Simulation summary

[r2SCAN0] C15 ZrCr2 [Fd-3m]: formation energy per atom = 0.1 eV per atom